DFT results

- Li4O5Se (space group #15), (001) face, Li termination above O and Li, from the bulk band edges: r²SCAN ionization potential 5.75 eV
- Ba2Y2O5 (space group C2/m), (100) surface, ending in O over Ba, from the bulk band edges: HSE ionization potential 4.14 eV
- Ba3In4O9 (space group #155), (01-12) face, BaO termination above O, from the bulk band edges: r²SCAN ionization potential 4.34 eV
- CaMn2O8Sr3 (space group #99), (001) face, O termination above Sr, MnO2 and Sr, from the bulk band edges: r²SCAN+U ionization potential 3.83 eV
- C5H3ClCuNS (space group #14), (10-1) face, H termination above SCl, H and C, from the bulk band edges: r²SCAN+rVV10 ionization potential 4.61 eV
- Ca2MgMoO6 (space group #14), (010) face, O termination above O, from the bulk band edges: r²SCAN ionization potential 7.22 eV
- NaCa2IO6 (space group P21/c), (011) surface, ending in half a plane of Na over O, from the bulk band edges: HSE ionization potential 6.11 eV
- Ag2Ga2Se3S (space group C2), (001) surface, ending in Se over Ga, from the bulk band edges: r²SCAN ionization potential 5.82 eV
- BaO3Ti (space group #20), (110) face, BaO (out of Ba2Ti2O2) termination above 2 O, BaTi2O (out of Ba2Ti2O2) and 4 O, from the bulk band edges: HSE ionization potential 5.08 eV
- CoSn2O5 (space group Cmcm), (001) surface, ending in O over SnO, from the bulk band edges: HSE ionization potential 6.90 eV
- orthorhombic BaF2, (011) face, F termination above F and Ba, from the bulk band edges: r²SCAN ionization potential 7.91 eV
- Sr2BN2I (space group P21/m), (001) surface, ending in N over B, from the bulk band edges: HSE ionization potential 5.09 eV
- ClCsO5SeU (space group #14), (010) face, Cl termination above O, O, USe, 2 O and O, from the bulk band edges: HSE ionization potential 9.61 eV
- Bi3TaO7 (space group C2221), (110) surface, ending in half a plane of O over Bi, Bi, half a plane of O and O, from the bulk band edges: r²SCAN ionization potential 5.16 eV
- orthorhombic H2Sr, (001) face, H termination above Sr, from the bulk band edges: HSE ionization potential 4.94 eV
- Mg6SeS5 (space group C2/m), (111) surface, ending in Mg2S2 over Mg2SeS, from the bulk band edges: HSE ionization potential 5.92 eV
- O6Sr3W (space group #14), (010) face, O termination above O and SrO, from the bulk band edges: r²SCAN ionization potential 6.05 eV
- cinnabar HgTe, (11-20) face, Te termination above 2 Hg (out of 3 Hg) and Te, from the bulk band edges: HSE ionization potential 5.35 eV [measured: HgTe (F-43m): ionisation energy = 5.5 eV (photoelectric threshold)]
- BeSe2Zn (space group #8), (010) face, BeSe2Zn termination above BeSe2Zn, from the bulk band edges: HSE ionization potential 6.25 eV
- BaAl4O7 (space group Pmn21), (100) surface, ending in BaO over Al, from the bulk band edges: HSE ionization potential 6.62 eV
- AgF5Si (space group #15), (110) face, F termination above Ag, from the bulk band edges: HSE ionization potential 8.55 eV
- BaSb2B4O12 (space group C2/c), (001) surface, ending in half a plane of Sb over O, from the bulk band edges: r²SCAN ionization potential 7.21 eV
- HfTi2Pt4Sb4 (space group I-42m), (101) surface, ending in Sb over Pt, from the bulk band edges: HSE ionization potential 5.14 eV
- CdMg5O6 (space group #12), (131) face, O termination above Mg5CdO4, from the bulk band edges: HSE ionization potential 5.54 eV
- N12P6TeZn4 (space group #217), (211) face, a half layer of N termination above 2 P, from the bulk band edges: r²SCAN ionization potential 7.03 eV
- O12Pb4Ti3Zr (space group #107), (100) face, ZrTi3O8 termination above Pb4O4, from the bulk band edges: HSE ionization potential 5.96 eV
- Bi3ScSe6 (space group #11), (001) face, Se termination above Se, Bi and Bi, from the bulk band edges: r²SCAN+rVV10 ionization potential 5.74 eV
- Ba2Ge2O7Zn (space group #113), (100) face, O termination above Ba, from the bulk band edges: r²SCAN ionization potential 6.65 eV
- CaO5Sn2 (space group #2), (010) face, O termination above O and Ca, from the bulk band edges: HSE ionization potential 7.49 eV
- Cu2GeMgTe4 (space group #121), (101) face, a half layer of Mg termination above Te, from the bulk band edges: r²SCAN+rVV10 ionization potential 5.12 eV
- CoF6Ru (space group #148), (01-12) face, a half layer of F termination above 2 F, CoRu, 2 F, 2 F and 2 F, from the bulk band edges: r²SCAN+U ionization potential 7.30 eV
- FeSe2 (space group Pa-3), (111) surface, ending in half a plane of Fe over Se, from the bulk band edges: r²SCAN ionization potential 5.67 eV